* Sn2SiGeO8 [C2]: MACE-MPA-0 (machine-learned potential) θD from elastic constants 282.0 K
* Ba2SiS4 (barium orthothiosilicate) [#11]: MACE-MPA-0 (machine-learned potential) θD from elastic constants 220.2 K
* Mg2CdZn2Te5 [I-4m2]: DFT (PBEsol) θD from elastic constants 189.2 K
* Mg2Zn3STe4 [R3m]: DFT (PBEsol) θD from elastic constants 227.1 K
* Ca2PdAu [Cmmm]: DFT (PBEsol) θD from elastic constants 226.3 K
* Cd3BeTeSe3 [#160]: hybrid DFT (HSE06) θD from elastic constants 218.2 K
* Ni2Ti2GeSi [#26]: DFT (PBEsol) θD from elastic constants 552.3 K
* WS2O [#123]: vdW-DF-C09 θD from elastic constants 419.2 K
* Al3In2P3S3 [#25]: PET-MAD-S 1.6 (machine-learned potential) θD from elastic constants 329.3 K
* Zr2RuPd [P4/mmm]: DFT (PBEsol) θD from elastic constants 286.9 K
* RbK4F5 [C2/m]: DFT (PBEsol) θD from elastic constants 300.5 K
* NiUSrBaO6 [#216]: PET-OMat-S (machine-learned potential) θD from elastic constants 367.4 K